Computed values

| Compound | Space group | Case | Method | Remark | Magnetization M [μ_B/atom] | experimental value |
|---|---|---|---|---|---|---|
| Pt7Ni4 | P-1 | (100) surface, 4.5 Å film | BEEF-vdW | - | 0.38 | - |
| trigonal IrCo₄Pt(101̄0) surface | P3̄m1, #164 | 4.5 Å film | DFT-HSE06 | - | 1.58 | - |
| PuOI | P4/nmm | sheet, 2 layers | rev-vdW-DF2 | - | 1.67 | - |
| cubic Zr₂TiAl(110) surface | Fm3̄m, #225 | 4.8 Å film | DFT-HSE06 | - | 1.03 | - |
| AuCrTe2 | R-3m | (10-10) surface, 6.8 Å film | optPBE-vdW | - | 0.79 | - |
| Ni | R-3m | - | BEEF-vdW | - | 0.63 | Ni (Fm-3m): saturation moment per atom = 0.604 μB (extrapolated to 0 K) |
| hexagonal UPdIn | P6̄2m, #189 | - | DFT-r2SCAN | - | 0.89 | saturation moment per atom = 0.1 μB (ZrNiAl type, single crystal, square-up +-++- structure below 8.5 K, neutron diffraction) |
| rhombohedral FeIr₂Pd | R3m, #160 | - | DFT-HSE06 | - | 0.77 | - |
| orthorhombic Cr₅Al(100) surface | Cmmm, #65 | 8.2 Å film | DFT-r2SCAN | doubtful | 0.61 | - |
| ZnVO3 | Pnma | (001) surface, 10.1 Å film | DFT-PBEsol | - | 0.20 | - |
| Heusler Ni₂MnIn(110) surface | - | 4.2 Å film | DFT-PBEsol | - | 1.14 | - |
| orthorhombic ZrMoO₄(100) surface | Cmmm, #65 | 13.4 Å film | DFT-HSE06 | - | 0.33 | - |